Calculated properties

Task: estimate the rVV10 result for C4H6AuF6N2P in Pa-3, No. 205 (+1% [110] uniaxial strain) (remark: doubtful).
Answer: hole mass (harmonic mean over directions) 4.930 m_e

Task: estimate the vdW-DF2 result for LaFAt2 in R3m, No. 160.
Answer: hole mass (harmonic mean over directions) 0.603 m_e, shear modulus (Hill average) 9.26 GPa, Young's modulus (Hill average) 24.28 GPa, elastic constant C11 58.77 GPa and elastic constant C12 26.40 GPa

Task: estimate the MN15-L result for InAsSSe2 in P3m1, No. 156 (remark: doubtful).
Answer: hole mass (harmonic mean over directions) 0.569 m_e

Task: estimate the r2SCAN result for tetragonal CaTiO3 in I4/mcm (+2.4% uniaxial strain along [100], other dimensions held) (remark: doubtful).
Answer: hole mass (harmonic mean over directions) 1.879 m_e

Task: estimate the r2SCAN result for Li2TlGaSe4 in I-42m, No. 121 (sheared by +4.5% between the [001] and [110] axes).
Answer: hole mass (harmonic mean over directions) 0.398 m_e, energy relative to the unstrained cell 2.922 meV/atom and shear stress 0.879 GPa

Q: What does non-SCC DFTB+LJ (tight binding) give for C8H10N2 in P21/c, No. 14 (at p = 6 GPa)?
A: The hole mass (harmonic mean over directions) is 2.616 m_e.

Q: What does MN15-L give for LiAgC2 in P-6m2 (-3% biaxial strain in the (0001) plane)?
A: The hole mass (harmonic mean over directions) is 1.216 m_e.

Task: estimate the r2SCAN result for Fr2TeCl6 in Fm-3m (+2.4% biaxial strain in the (110) plane) (remark: doubtful).
Answer: hole mass (harmonic mean over directions) 2.554 m_e